DFT results

Formula; System; Theory; Remark; Result
α-cristobalite SiO2(101) slab bearing 4.9 single silanols (≡Si-OH) per square nanometer of surface; "band of the bend of OH bonded to Si (mixed with the motion of the slab's own bonds; Si-O stretch of OH bonded to Si; 2 modes per cell) at the reacting site before the step O-H* + Ru(EtCp)(dmpd) → O-Ru(EtCp)* + Hdmpd (dmpd = 2,4-dimethylpentadienyl), lateral cell size 1.6 nm²"; r2SCAN+rVV10; such values missed their lab check in r2SCAN+rVV10; "ω_harm (intensity-weighted mean) 982 cm-1; ω_harm (D in place of H) 770 cm-1"
hydroxylated monoclinic HfO2(001), with 7.6 bridging OH per nm²; "band of the bend of OH bonded to three Hf (mixed with the bend of OH bonded to two Hf; antisymmetric Hf-O stretch of O bonded to three Hf; the lower in wavenumber of 2 such; one mode per cell) at the reacting site after the step O-H* + HfCl4 → O-HfCl3* + HCl, 1.1 nm² cell"; r2SCAN+rVV10; "such values missed their lab check in r2SCAN+rVV10; the product may have lower forms; less sure, as it couples to atoms that were held"; harmonic vibrational frequency 569 cm-1